## YRhAu$_2$ (P4/mmm)
HSE06 results
DOS near E$_F$ (about ±0.4 eV): 0.147 states/eV per atom

## (11-20) Mo$_2$Ru$_3$Ni surface (P3m1), 8.1 Å slab
PET-OMat-S (machine-learned potential) results
specific surface energy: 2.58 J/m^2

## (100) Cu$_2$InAlSe$_4$ surface (I-42m), 8.5 Å slab
PET-OMat-S (machine-learned potential) results
specific surface energy: 0.60 J/m^2

## (10-10) Zr$_3$Ir$_2$RhAl$_3$ surface (P-62m), 18.3 Å slab
r2SCAN+SOC results
DOS near E$_F$ (about ±0.2 eV): 0.622 states/eV per atom

## Ti5Si3 (P63/mcm), Ru substituting for Ti (15-fold site), 1 in 20
r2SCAN results
DOS near E$_F$ (about ±0.4 eV): 0.695 states/eV per atom

## Ti$_3$Ni$_4$As$_4$ (I-42m)
HSE06 results
theoretical widest DOS gap near the Fermi level E$_F$: 1.107 eV
theoretical HOMO-LUMO energy gap ΔE$_{HL}$: 1.107 eV

## Cs$_2$LiFeCl$_6$ (Fm-3m)
PET-OMat-S (machine-learned potential) results
remark: not the ground state
formation energy per atom: -1.65 eV atom⁻¹

## Fe8Ni (I4/mmm)
PET-OMat-S (machine-learned potential) results
stiffness matrix element C44: 99.31 GPa
Poisson's ratio (Voigt–Reuss–Hill average): 0.282
polycrystalline P-wave velocity: 5.379 km s⁻¹
transverse sound velocity v$_t$ of the polycrystalline aggregate: 2.965 km s⁻¹
Debye temperature derived from elastic moduli: 435.2 K

## Ti2Pt3Zn (C2/m), (100) surface, 8.2 Å film
HSE12 results
theoretical energy gap: 0.00 eV

## Mo$_5$Ru$_8$Co (Cm), molybdenum-site titanium (next to 8 Mo and 4 Ru), 1 out of 15
HSE06 results
DOS near E$_F$ (about ±0.4 eV): 0.746 states/eV per atom

## Ba$_2$SeTe (Pmmn), selenium-site sulfur, 1 out of 8
PBEsol results
substitution energy E$_{sub}$: -0.06 eV

## Rh$_2$Ni$_3$, (001) film, slab thickness ca. 13 Å, Miller indices {110} in the underlying cubic lattice, Pt substitution at the outermost Ni positions
vdW-DF-cx results
magnetic moment: 0.22 μB per atom

## ScPtCu (I4mm)
HSE06 results
remark: doubtful: it includes the strain energy of another functional's geometry
formation energy per atom: -0.85 eV atom⁻¹

## HfNb$_2$Ge (Cmcm)
r2SCAN-L results
remark: doubtful: it includes the strain energy of another functional's geometry
formation energy per atom: -0.43 eV atom⁻¹

## tetragonal VIr, vanadium-site zinc, 1 out of 16
HSE06 results
DOS near E$_F$ (about ±0.4 eV): 0.687 states/eV per atom

## LaAuSTe (R-3m)
MACE-MPA-0 (machine-learned potential) results
remark: doubtful: it includes the strain energy of another functional's geometry
formation energy per atom: -1.26 eV atom⁻¹

## CsGaSe2 (C2), neutral Cs vacancy, 32-atom cell
PBEsol results
theoretical widest DOS gap near the Fermi level E$_F$: 2.467 eV
theoretical HOMO-LUMO energy gap ΔE$_{HL}$: 0.000 eV

## chalcopyrite ZnGeP$_2$, zinc-site lead, 1 out of 8
MS0 results
remark: doubtful: it includes the strain energy of another functional's geometry
substitution energy E$_{sub}$: 3.19 eV

## In$_4$N$_2$AsSb (Pmm2), arsenic-site tellurium, 1 out of 4
r2SCAN+SOC results
remark: doubtful: it includes the strain energy of another functional's geometry
substitution energy E$_{sub}$: 0.23 eV

## CuHg2BSe4 (I-4), Al substituting for B, 1 in 5
PBEsol results
theoretical HOMO-LUMO energy gap ΔE$_{HL}$: 0.000 eV

## AgCuHgSiSe$_4$ (I-4), mercury-site gallium, 1 out of 4
PBEsol results
substitution energy E$_{sub}$: -0.07 eV

## Ca$_3$Cu$_7$Zn$_2$ (C2/m)
N12 results
DOS near E$_F$ (about ±0.4 eV): 0.469 states/eV per atom

## Sr$_2$Au$_4$Ge$_3$As (C222), germanium-site lead (4-fold site), 1 out of 9
HISS results
DOS near E$_F$ (about ±0.4 eV): 0.306 states/eV per atom

## BaCF (C2/m)
PBEsol+D3 results
theoretical smallest direct gap: 3.567 eV

## HfZrRuRh (F-43m)
HSE06 results
remark: doubtful
mean Fermi speed: 4.675 10⁵ m/s

## (010) Mg$_2$ZrIr$_3$ surface (Cmmm), 20.1 Å slab
PBEsol results
specific surface energy: 2.32 J/m^2

## (110) Zr$_5$Mo surface (P4/mmm), 9.3 Å slab
r2SCAN results
vacuum work function: 4.01 eV

## (100) FeCo$_8$ surface (I4/mmm), 11.1 Å slab
PBEsol results
nearest-neighbor distance averaged over all atoms: 2.384 angstrom
geometric slab thickness excluding atomic radii: 9.617 angstrom
minimum interatomic distance: 2.329 angstrom

## PtAg$_2$Cu$_3$ (Pmmm)
rMS-RPBEl results
DOS near E$_F$ (about ±0.2 eV): 0.314 states/eV per atom

## LiZrSe$_2$, (11-20) film, ~11 Å thick, outermost Se replaced by Te
PBEsol results
nearest-neighbor distance averaged over all atoms: 2.621 angstrom
distance between the outermost atomic planes: 10.11 angstrom
nearest-neighbour separation between a substitutional atom and the host film: 2.737 angstrom

## LaNiN (P4$_2$/mmc), nitrogen-site chlorine, 1 out of 8
HSE06 results
substitution energy E$_{sub}$: 1.11 eV

## NbMo2RuN4 (P3m1), neutral Ru-on-Mo antisite (site 2 of 2), 32-atom cell, from the pure elements
optB88-vdW results
remark: doubtful: it includes the strain energy of another functional's geometry
E$_{form}$: 1.92 eV